When a complex of a C dopant on a Si site and a Ge dopant on a Si site in beta-Si₃N₄ (charge +1, spin 1/2, about C1 symmetry, nucleus: Si with 4 N at 1.72 to 1.74 Å, 3.34 Å from the atom with the most spin) is calculated with r²SCAN on HSE06 geometries, the net spin within the atom's Voronoi cell is 0.001 electrons.
When Cl on O's site next to Hf on Zr's site in monoclinic ZrO2 (space group P21/c) (charge 0, spin 1/2, on the O site with 3 Zr at a mean 2.09 Å, about C1 symmetry, nucleus: Zr with 7 O at 2.06 to 2.30 Å, 3.3 Å from the atom with the most spin) is calculated with r²SCAN on HSE06 geometries, the net spin within the atom's Voronoi cell is 0.022 electrons.
We ran HSE06 on a Ru dopant on a Ti site in rutile TiO₂ (charge -1, spin 1/2, about D2h symmetry, nucleus: Ru with 6 O at 2.00 to 2.05 Å, part of the defect and with the most spin) and found that its net spin within the atom's Voronoi cell is 0.830 electrons, its integrated s spin density inside the atomic PAW sphere is 0.004 electrons, its Np↑ − Np↓ in the atom's PAW sphere is 0.003 electrons and its atomic d spin population ρd (PAW sphere) is 0.798 electrons.
When a complex of an Al dopant on an Y site and a Si dopant on an Y site in C-type Y₂O₃ (charge 0, spin 1/2, on the Y site with 6 O at a mean 2.28 Å and the Y site with 6 O at a mean 2.28 Å, about C1 symmetry, nucleus: O with 4 Y at 2.22 to 2.30 Å, 4.18 Å from the atom with the most spin) is calculated with r²SCAN on HSE06 geometries (remark: this charge is never the stable one), the net spin within the atom's Voronoi cell is 0.059 electrons.
When a complex of a F dopant on a N site and an In dopant on a Ga site in GaN (charge +1, spin 1/2, about Cs symmetry, nucleus: F with 3 Ga at 2.06 to 2.10 Å, part of the defect, 2.56 Å from the atom with the most spin) is calculated with r²SCAN on HSE06 geometries (remark: this charge is never the stable one), the net spin within the atom's Voronoi cell is 0.134 electrons.
When a complex of a Lu dopant on a Hf site and an O-site vacancy in monoclinic HfO₂ (charge 0, spin 1/2, on the O site with 3 Hf at a mean 2.08 Å, about C1 symmetry, nucleus: Hf with 7 O at 2.04 to 2.25 Å, 3.38 Å from the atom with the most spin) is calculated with PBEsol on HSE06 geometries, the net spin within the atom's Voronoi cell is 0.006 electrons.
We ran r²SCAN on HSE06 geometries on a complex of a substitutional Mg atom and a substitutional S atom in cubic diamond (C) (charge -1, spin 1/2, about Cs symmetry, nucleus: C with 4 C at 1.54 to 1.55 Å, 3.07 Å from the atom with the most spin) (remark: this charge is never the stable one; probably depends on the cell's size) and found that its net spin within the atom's Voronoi cell is 0.010 electrons.
We ran HSE06 on a Zn dopant on a Sn site in rutile SnO₂ (space group No. 136) (charge -1, spin 1/2, about Cs symmetry, nucleus: Sn with 6 O at 1.99 to 2.16 Å, 2.16 Å from the atom with the most spin) and found that its net spin within the atom's Voronoi cell is -0.006 electrons, its integrated s spin density inside the atomic PAW sphere is -0.003 electrons, its Np↑ − Np↓ in the atom's PAW sphere is -0.007 electrons, its atomic d spin population ρd (PAW sphere) is -0.002 electrons and its atomic f spin population ρf (PAW sphere) is 0.001 electrons.